{"compound": "single B atom inserted into amorphous Ta36Si14N50", "system": "in one cell, at the most stable site, with nearby atoms Si 2.05, Si 2.15, Ta 2.29, Ta 2.44, Ta 2.59, Ta 2.63, Ta 2.69, Ta 2.92 Å away, without zero-point energy", "method": "r2SCAN meta-GGA", "remark": "not checked against measurements; a learned potential made the glass", "solution energy per solute atom at the energetically preferred site, with respect to α-rhombohedral boron [eV]": -0.12}
{"compound": "single C atom inserted into amorphous W2C", "system": "one simulation cell, preferred (lowest-energy) site, with W at 2.03, 2.07, 2.09, 2.12, 2.18 Å, ZPE neglected", "method": "PBEsol on rescaled r²SCAN geometries", "remark": "not checked against measurements; a learned potential made the glass", "heat of solution per atom at the most favorable site, relative to diamond [eV]": -0.37}
{"compound": "single N atom inserted into amorphous Al60Ti40", "system": "mean across simulation boxes, uncorrected for zero-point motion", "method": "r2SCAN meta-GGA", "remark": "not checked against measurements; a learned potential made the glass", "energy change per atom on dissolving from N2 gas into the most stable site [eV]": -2.97}
{"compound": "single O atom inserted into amorphous Mo36Si18N46", "system": "in one cell, at the most stable site, with nearby atoms Si 1.67, Mo 2.14, Mo 2.16, Mo 2.46 Å away, without zero-point energy", "method": "r2SCAN meta-GGA", "remark": "not checked against measurements; a most stable site has a host atom moved to another place, and a lower one may have been missed; a learned potential made the glass", "E_sol (most stable site, per atom, vs. triplet O2 gas) [eV]": -3.58}